Calculated properties

* Tm$_{2}$Ni$_{2}$Al (space group Immm): HISS net magnetic moment μ 0.82 μ_B/atom
* CaSc$_{2}$Zr$_{3}$N$_{6}$ (space group P-1), neutral V$_{\mathrm{Zr}}$ (site 1 of 2), 36-atom supercell, elemental reference states: PBEsol (remark: doubtful: it relaxed to a cell whose proportions differ from the given one's by over 8%) E$_{form}$ 6.33 eV